formula & symmetry & system & functional & remark & result \\
\hline
Ta & Im-3m & vacancy-trapped sulfur, S in 5-fold Ta coordination & RPBE on rescaled r2SCAN geometries & not checked against measurements & binding energy of interstitial S to the vacancy (positive if they attract, without zero-point energy) 2.52 eV; binding energy of interstitial S to the vacancy (positive if they attract, with zero-point energy from r2SCAN) 2.56 eV \\
Co & Fm-3m & vacancy-trapped sulfur, FM, S coordinated by 12 Co & RPBE & not checked against measurements & binding energy of interstitial S to the vacancy (positive if they attract, without zero-point energy) 2.64 eV \\